Simulation summary

1. zinc-blende ZnS (space group F-43m), P substitutional on S, N↑ − N↓ equivalent to 1 μB at q = 0 and 0 μB at q = -1: HISS + one-dimensional multiphonon theory with HSE06 coupling (remark: the carrier changes its orbital on the way; from an extrapolated curve; other routes probably dominate; such values missed their lab check badly, and real capture can be far faster) hole-capture cross section of the -1 charge state at 300 K, direct multiphonon process 1.4e-15 cm²